first intermediate in the aqueous cleavage of the Si-N bond of Si(NH2)2-NH in the ring Si(NH2)2NH(SiH2NH)3 (a cluster model of silicon nitride) by water, 3 further explicit waters, in pure water, associative path; at this point: adduct by ωB97M-V/SMD//B3LYP-D4 => bond order (Wiberg) of the Si–N linkage to the departing fragment 0.72, central Si atomic charge (IAO) 1.70 e, IAO charge on the leaving N -1.16 e, Si-O WBO (newly formed bond) 0.52